CoYSi2 (100) surface in Cmcm, no spin
functional: DFT (r2SCAN)
E_surf: 1.77 J/m²

Li2ZrN2 (lithium zirconium nitride) in P-3m1
functional: r2SCAN, with the LDA for the positron
positron bulk lifetime τb: 158 ps

ordered Zn7In0.5Ga1.5O10 in Pm
functional: hybrid DFT (HSE06)
calculated band gap Eg: 2.63 eV

Zn3TeI4 in I-4m2
functional: r2SCAN+rVV10
modulus of rigidity: 11 GPa
Young's modulus (Y): 27 GPa

WCuCsTe4 in I-4
functional: DFT (r2SCAN)
high-frequency dielectric constant ε∞ (r2SCAN): 8.66

Nb2B3Sb in Imma
functional: DFT (r2SCAN)
V/N: 13.8 Å3/atom

GaAsO4 (gallium orthoarsenate) in Pnma, (110) slab
functional: band alignment in G0W0 (on r2SCAN's bands)
remark: about 1.0 eV more on a face of like energy
G0W0 ionization potential: 9.68 eV
depth of the G0W0 conduction band minimum below the vacuum level at the most stable surface: 4.14 eV

Cu14Ni15TiH16 in P4
functional: DFT (r2SCAN)
mass density: 8.33 g/cc
energy above the convex hull of competing phases: 21 meV atom⁻¹
cohesive energy: 3.65 eV/atom
electronic density of states at the Fermi level N(EF): 0.30 per eV per atom